Simulation summary

At the r2SCAN+rVV10 level, amorphous La86Sc14 oxide (remark: a learned potential made the glass) shows a volumetric mass density of 5.996 g cm⁻³, a Young's modulus E of 80.5 GPa, an avg. CN of cations of 6.30, an avg. bond length of 2.411 Å and a formation energy per atom of -3.66 eV/atom.
According to r2SCAN+rVV10, a-Hf0.88Ta0.07Si0.05O2.04 (remark: a learned potential made the glass) has a volumetric mass density of 9.110 g cm⁻³, a Young's modulus E of 141 GPa, an avg. CN of cations of 6.21, an avg. bond length of 2.081 Å and a formation energy per atom of -3.63 eV/atom.
According to r2SCAN+rVV10, amorphous Ge31Sb15Te54 (remark: a learned potential made the glass) has a volumetric mass density of 5.621 g cm⁻³, a Young's modulus E of 25.6 GPa, a ⟨CN⟩ of 2.89, an avg. bond length of 2.782 Å and a formation energy per atom of 0.0458 eV/atom.
At the r2SCAN+rVV10 level, a-Si0.58Na0.29Mg0.13O1.435 (remark: a learned potential made the glass) shows a volumetric mass density of 2.379 g cm⁻³, a Young's modulus E of 55.5 GPa, an avg. CN of cations of 4.38, an avg. bond length of 1.956 Å and a formation energy per atom of -2.83 eV/atom.
At the r2SCAN+rVV10 level, 72.7ZnO·21.2In2O3·6.1SnO2 glass (remark: a learned potential made the glass) shows a volumetric mass density of 6.154 g cm⁻³, a Young's modulus E of 97.0 GPa, an avg. CN of cations of 4.72, an avg. bond length of 2.060 Å and a formation energy per atom of -1.63 eV/atom.
According to r2SCAN+rVV10, amorphous Zr68Si32 oxide (remark: a learned potential made the glass) has a volumetric mass density of 4.461 g cm⁻³, a Young's modulus E of 105 GPa, an avg. CN of cations of 5.54, an avg. bond length of 2.010 Å and a formation energy per atom of -3.40 eV/atom.
According to r2SCAN+rVV10, amorphous hafnium yttrium oxynitride (Y/(Hf+Y) = 0.13, N/(N+O) = 0.23) (remark: a learned potential made the glass) has a volumetric mass density of 9.232 g cm⁻³, a Young's modulus E of 158 GPa, an avg. CN of cations of 6.16, an avg. bond length of 2.152 Å and a formation energy per atom of -3.27 eV/atom.
According to DFT (r2SCAN), Co0.82Ta0.18 amorphous alloy (remark: a learned potential made the glass) has a volumetric mass density of 11.10 g cm⁻³, a ⟨CN⟩ of 12.6, an avg. bond length of 2.589 Å and a formation energy per atom of 0.0605 eV/atom.